Computed values

Crystal	Symmetry	Case	Functional	Remark	Result
zinc-blende CdTe	F-43m	Os on Cd's site, net spin 0 μB at charge +2 and 1 μB at charge +1	HISS	-	configuration coordinate displacement ΔQ for the +2/+1 transition 5.46 amu^½ Å; peak atomic displacement for the +2/+1 charge-state pair 0.18 Å
MgO	Fm-3m	Hf on Mg's site, net spin 1 μB at charge +1 and 2 μB at charge 0	HISS	-	configuration coordinate displacement ΔQ for the +1/0 transition 1.12 amu^½ Å; peak atomic displacement for the +1/0 charge-state pair 0.11 Å
4H-SiC	-	complex formed by Al at the Si position and a C vacancy, C at the h site, Si at the k site, total moment 0 μB for q = +1 and 1 μB for q = 0, metastable geometry for q = +1	r²SCAN	-	configuration coordinate displacement ΔQ for the +1/0 transition 1.28 amu^½ Å; peak atomic displacement for the +1/0 charge-state pair 0.12 Å
hexagonal La2O3	-	O interstitial, spin magnetic moments of 0 and 1 μB in charge states 0 and -1, respectively, metastable in charge state -1	r²SCAN	one charge is never the lowest (negative U); depends on the cell's size	configuration coordinate displacement ΔQ for the 0/-1 transition 2.40 amu^½ Å; peak atomic displacement for the 0/-1 charge-state pair 0.09 Å